DFT results

r2SCAN run on SrF (strontium monofluoride) [Fddd, no. 70] finished: mean Bader charge on strontium atoms = 1.20 e, mean Bader charge on fluorine atoms = -0.93 e
r2SCAN run on MnRuSi [Pnma] finished: compression modulus = 159 GPa
r2SCAN+rVV10 run on AcGaSe2 [P21/m] finished: electric field gradient (EFG) Vzz at gallium nuclei = -13.6 ×10²¹ V/m², EFG asymmetry parameter η at the Ga site = 0.11, modulus of the gallium nuclear quadrupole coupling e²Qq/h = 56.1 MHz, highest ν_NQR(Ga) = 28.1 MHz, electric field gradient (EFG) Vzz at actinium nuclei = -4.38 ×10²¹ V/m², EFG asymmetry parameter η at the Ac site = 0.36
r2SCAN run on Cr3Si-type Mo3Pt finished: compression modulus = 283 GPa